When Ge3NiPdRu2Si (space group Cm) is calculated with HSE06 (remark: doubtful: it includes the strain energy of another functional's geometry), the enthalpy of formation is -0.49 eV per atom.

We ran MACE-MPA-0 (machine-learned potential) on Co2Cu3Ta3 (space group P-62m) and found that its enthalpy of formation is -0.02 eV per atom.

When Rh2YZn3 (space group P6/mmm) is calculated with HSE06, the enthalpy of formation is -0.66 eV per atom.

When CuMg2S4Sc (space group I-42m) is calculated with optB88-vdW, the enthalpy of formation is -1.56 eV per atom.